Crystal & Symmetry & System & Theory & Remark & Density of states N(E) averaged over approximately EF ± 0.4 eV [states/eV per atom] \\
\hline
Hf5S2Se6Te2 & P3m1 & P substituting for Te (site 1 of 2), 1 in 6 & HSE12s & - & 0.082 \\
SrMo6Se8 & R-3 & Ti substituting for Mo, 1 in 12 & DFT-PBEsol & doubtful: the average over energy may be far from the value at the Fermi level itself, and can even change the other way & 0.425 \\
CuAl5 & P-3m1, No. 164 & Pb_Al (site 3 of 3), sublattice concentration 1/20 & rSCAN & - & 0.366 \\
Ti2GaGe3 & Amm2, No. 38 & V_Ti^{×} (site 1 of 2), 54 atoms/cell & DFT-HSE06 & - & 0.304 \\
AgIn6Au5Sn3 & P1, No. 1 & - & DFT-PBEsol & - & 0.343 \\
Sb8Te3 & C2/m, No. 12 & - & DFT-r2SCAN & - & 0.157 \\
MgRuNiAl & F-43m, No. 216 & Mg_Ni^{×}, 32 atoms/cell & DFT-PBEsol & - & 0.392 \\
Ca4Cu & Cc, No. 9 & Zn_Cu, sublattice concentration 1/6 & optB88-vdW & - & 0.959 \\
Hf4PtAu7Al4 & F-43m, No. 216 & pair in the far arrangement & DFT-r2SCAN & - & 0.286 \\
Ti5NbAl2C4 & P3m1, No. 156 & Ti_Al^{×} (next to 6 Al, 3 Nb and 3 Ti), 48 atoms/cell & DFT-PBEsol & - & 0.399 \\
Cu7P & Fm-3m, No. 225 & V_Cu^{×} (next to 10 Cu and 2 P), 32 atoms/cell & DFT-PBEsol & - & 0.298 \\
V4AlC2P & P-6m2 & N substituting for C, 1 in 8 & DFT-HSE06 & - & 0.350 \\
Y4Zn3Sn & R-3m, No. 166 & Cd_Sn, doped with 14.3% cadmium & DFT-PBEsol & - & 0.743 \\
Ca2Ir2GeSi & P4mm, No. 99 & V_Ca^{×} (14-fold site), 24 atoms/cell & DFT-HSE06 & - & 0.371 \\
Nb3WMo4 & P4/mmm, No. 123 & - & DFT-HSE06 & - & 0.476 \\
SrAg4Zn & P3m1, No. 156 & Y_Sr, sublattice concentration 1/9 & DFT-HSE06 & - & 0.350 \\